{"formula": "melt-quenched amorphous Ge22Te78 (at.%)", "xc": "r²SCAN+rVV10", "remark": "a learned potential made the glass; this method failed its lab check; its conductivities tend to be low", "Allen–Feldman thermal conductivity κ_AF at T = 100 K [W m⁻¹ K⁻¹]": 0.122, "Allen–Feldman thermal conductivity κ_AF at T = 150 K [W m⁻¹ K⁻¹]": 0.125, "Allen–Feldman thermal conductivity κ_AF at T = 200 K [W m⁻¹ K⁻¹]": 0.127, "Allen–Feldman thermal conductivity κ_AF at T = 250 K [W m⁻¹ K⁻¹]": 0.128, "Allen–Feldman thermal conductivity κ_AF at T = 400 K [W m⁻¹ K⁻¹]": 0.128, "Allen–Feldman thermal conductivity κ_AF at T = 500 K [W m⁻¹ K⁻¹]": 0.129}